PBEsol + transition-state theory with r²SCAN vibrations predicts that Pt2Al3 (#164) (stoichiometric crystal) (remark: the same calculation in r2SCAN missed its lab check on diffusion in compounds; a lower path may exist) has an Ea(Pt, ∥ c, 300 °C) for net transport, non-tracer of 4.31 eV, a log₁₀ of the c-axis Pt diffusivity for net mass transport (not the tracer diffusivity) in cm²/s at 100 °C of -57.9, a log₁₀ of the c-axis Pt diffusivity for net mass transport (not the tracer diffusivity) in cm²/s at 300 °C of -37.6 and a log₁₀ of the c-axis Pt diffusivity for net mass transport (not the tracer diffusivity) in cm²/s at 400 °C of -32.0.